DFT results

Compound & System & Method & Remark & E$_{vac}$ − E$_{VBM}$ [eV] \\
\hline
ordered W$_{0.5}$Mo$_{0.5}$Te$_2$ & isolated sheet, uniaxial ΔL/L$_0$ = -0.75% along the in-plane direction orthogonal to a shortest lattice vector & HSE06@PBE & - & 4.9 \\
PbS & sheet & DFT-r2SCAN & - & 4.5 \\
Hf$_3$SSe$_5$ & isolated sheet, +1.6% in-plane biaxial strain & HSE06@PBE & - & 6.3 \\
ordered Mo$_{0.25}$W$_{0.75}$Se$_2$ & isolated sheet, +2% in-plane biaxial strain & LAK & - & 5.4 \\
gallium(II) telluride & isolated sheet & SCAN & - & 5.5 \\
HfSSe & isolated sheet, +1.6% in-plane biaxial strain & DFT-PBEsol & - & 5.9 \\
bismuthyl iodide & isolated sheet & DFT (LDA) & - & 6.4 \\
GeSb$_2$Se$_2$Te$_2$ & isolated sheet, +1.2% in-plane biaxial strain & DFT-r2SCAN & doubtful & 4.5 \\
tungsten telluride & isolated sheet & PBE0@PBE & - & 5.2 \\
boron nitride & isolated sheet, +0.8% in-plane biaxial strain & PW91 & - & 5.9 \\
scandium(III) chloride & isolated sheet & HSE03 & - & 9.0 \\
GeSeSnTe & isolated sheet & HSE06@PBE & doubtful & 4.9 \\
ordered Sn$_{0.5}$Ge$_{0.5}$S & isolated sheet, uniaxial ΔL/L$_0$ = +1.5% along the in-plane direction orthogonal to a shortest lattice vector & rev-vdW-DF2 & - & 5.0 \\
germanium monophosphide & isolated sheet, +1.5% in-plane biaxial strain & r2SCAN+D3(BJ) & - & 5.9 \\
SSbScSeTe & isolated sheet, +1% in-plane biaxial strain & DFT-PBE & doubtful & 6.1 \\
GeBi2Se2Te2 & sheet & HSE06@PBE & doubtful & 6.0 \\